Simulation summary

Compound	Symmetry	System	Functional	Remark	Result
Sc₃Al₂N₅	Immm	(010) slab, 4.4 Å thick layer	WC	doubtful: it includes the strain energy of another functional's geometry	surface energy 1.3 J/m2
ScNbC₂	R3̄m	neutral point defect V_Sc, 28-atom supercell under +1% (0001) biaxial strain ({111} of the parent cubic lattice)	PBEsol	-	average DOS within approximately ±0.4 eV of the Fermi level 0.323 states/eV per atom
MgZnAl₄S₈	F4̄3m	-	PBEsol	-	calculated energy band gap 2.4 eV
HfZr₃O₈	P4̄2m	neutral point defect V_Zr (4-fold site), 24-atom supercell	PBEsol	-	total spin moment ms of the cell 4 μB; max. atomic spin moment ms 0.555 μB
monoclinic As₂Te₃	-	(100) slab, 7.0 Å thick layer	PBEsol	doubtful: it includes the strain energy of another functional's geometry	surface energy 0.1 J/m2
ZrSiTe	P4/nmm	neutral point defect Teᵢ, 24-atom simulation cell, with respect to the elemental phases	SCAN	doubtful: it includes the strain energy of another functional's geometry	formation enthalpy 4.9 eV
Ge3Si3N8	R3	-	PBEsol	-	bulk modulus B 229 GPa
Si₂CGe	P3m1	point defect As_C, site fraction 1/9	PBEsol	doubtful: it includes the strain energy of another functional's geometry	substitution energy -0.7 eV
γ′-Cu₃Al	-	(100) slab, 4.2 Å thick layer	LDA	-	work function φ 4.9 eV
O3-type NaCrS2	R-3m	(11-20) surface, 7.1 Å film	r2SCAN+rVV10	-	EA 4.0 eV
Al₂TaNbO₈	Pnc2	neutral point defect V_Ta, 48-atom simulation cell, with respect to the elemental phases	PBE	-	formation enthalpy 17.3 eV
BiSbSTe₂	R3m	neutral point defect Teᵢ, 35-atom simulation cell, with respect to the elemental phases	PBE+D3(BJ)	-	formation enthalpy 2.3 eV
HfTiCo₂Sb₂	R3m	-	HSE06	-	calculated largest gap near EF 1.453 eV; calculated E_LUMO − E_HOMO 1.453 eV
Hf₂CoCuGe₂	R3m	-	PW91	-	calculated largest gap near EF 0.819 eV; calculated E_LUMO − E_HOMO 0.819 eV
CoAuTl₂Al₂	R3̄m	(112̄0) slab, 8.4 Å thick layer	PBE	-	surface energy 0.8 J/m2
Hf₃CN₂	I4/mmm	-	PBE	-	average DOS within approximately ±0.2 eV of the Fermi level 0.234 states/eV per atom